Computed values

## Sc9ZrIn2 (P4/mmm)
r2SCAN results
logarithmic volume derivative of the magnetic moment: 1.05
inverse volume compressibility: 64.2 GPa

## VNi2Pd6 (C2/m)
r2SCAN results
logarithmic volume derivative of the magnetic moment: 3.16
inverse volume compressibility: 176 GPa

## BaSr5Ca6 (Immm)
r2SCAN results
logarithmic volume derivative of the magnetic moment: 2.58
inverse volume compressibility: 13.8 GPa

## Y3NiZn3 (Imm2)
r2SCAN results
logarithmic volume derivative of the magnetic moment: -0.08
inverse volume compressibility: 67.9 GPa

## Fe2Co5 (R-3m)
r2SCAN results
logarithmic volume derivative of the magnetic moment: 0.51
inverse volume compressibility: 194 GPa

## Ta2MnCoIr2Zn2 (P-4m2)
r2SCAN results
logarithmic volume derivative of the magnetic moment: 0.98
inverse volume compressibility: 205 GPa

## Nd2Co2Al (Immm)
r2SCAN results
remark: 4f moments left out
logarithmic volume derivative of the magnetic moment: 1.54
inverse volume compressibility: 71.7 GPa

## D019 Fe3Sn (P6_3/mmc)
r2SCAN results
logarithmic volume derivative of the magnetic moment: 0.55
inverse volume compressibility: 118 GPa

## Y2Ni16Ga (R3m)
r2SCAN results
logarithmic volume derivative of the magnetic moment: 2.23
inverse volume compressibility: 170 GPa

## Ti3CoNi2 (P-3m1)
r2SCAN results
logarithmic volume derivative of the magnetic moment: 2.81
inverse volume compressibility: 158 GPa

## Sc10Ga3Ge3 (P-62m)
r2SCAN results
logarithmic volume derivative of the magnetic moment: 0.56
inverse volume compressibility: 81.8 GPa

## InCrTe2 (P-3m1)
r²SCAN+rVV10 results
logarithmic volume derivative of the magnetic moment: 0.13
inverse volume compressibility: 41.6 GPa

## La2Co2Cu (Immm)
r2SCAN results
logarithmic volume derivative of the magnetic moment: 1.53
inverse volume compressibility: 71.1 GPa

## Y2Ni (C2/m)
r2SCAN results
logarithmic volume derivative of the magnetic moment: -2.43
inverse volume compressibility: 51.7 GPa

## τ-Ti3Co20B6
r2SCAN results
logarithmic volume derivative of the magnetic moment: 1.44
inverse volume compressibility: 235 GPa

## CaFe2SiP (I4mm)
r2SCAN results
logarithmic volume derivative of the magnetic moment: 0.55
inverse volume compressibility: 110 GPa

## Cr2FeB2 (P4/mbm)
r2SCAN results
logarithmic volume derivative of the magnetic moment: 1.47
inverse volume compressibility: 281 GPa

## Ca2CuN2 (I4/mmm)
r2SCAN results
logarithmic volume derivative of the magnetic moment: 1.01
inverse volume compressibility: 89.1 GPa

## NiCo5Se8 (F-43m)
r2SCAN results
logarithmic volume derivative of the magnetic moment: 3.39
inverse volume compressibility: 90.2 GPa

## Ca2MnCu3Ge4 (P-4m2)
r2SCAN results
logarithmic volume derivative of the magnetic moment: 0.60
inverse volume compressibility: 81.7 GPa

## CrFeCo2 (P4/mmm)
r2SCAN results
logarithmic volume derivative of the magnetic moment: 1.09
inverse volume compressibility: 163 GPa

## La4PdAg (P4/mcc)
r2SCAN results
logarithmic volume derivative of the magnetic moment: 1.54
inverse volume compressibility: 41.7 GPa

## Sc3CrMn8 (P1)
r2SCAN results
logarithmic volume derivative of the magnetic moment: 0.85
inverse volume compressibility: 62.0 GPa

## MgNiIrGa (F-43m)
r2SCAN results
logarithmic volume derivative of the magnetic moment: 4.74
inverse volume compressibility: 167 GPa

## YbCo2Si2 (I4/mmm)
r2SCAN results
logarithmic volume derivative of the magnetic moment: -1.89
inverse volume compressibility: 141 GPa

## BiMnGeO5 (C2/c)
r²SCAN+U results
logarithmic volume derivative of the magnetic moment: 0.17
inverse volume compressibility: 106 GPa

## La12ScMg3 (P4/mmm)
r2SCAN results
logarithmic volume derivative of the magnetic moment: 5.03
inverse volume compressibility: 26.9 GPa

## GdMg2Ag (Fm-3m)
r2SCAN results
logarithmic volume derivative of the magnetic moment: 0.18
inverse volume compressibility: 49.7 GPa

## CaLa9Y2 (P4/mmm)
r2SCAN results
logarithmic volume derivative of the magnetic moment: 1.14
inverse volume compressibility: 25.2 GPa

## CsMoP2O7 (P21/c)
r²SCAN+U results
logarithmic volume derivative of the magnetic moment: 0.02
inverse volume compressibility: 59.5 GPa

## Sr2CaAlSi2 (Ibam)
r2SCAN results
logarithmic volume derivative of the magnetic moment: 0.90
inverse volume compressibility: 34.8 GPa

## Y3Si (Pnma)
r2SCAN results
logarithmic volume derivative of the magnetic moment: 0.36
inverse volume compressibility: 57.1 GPa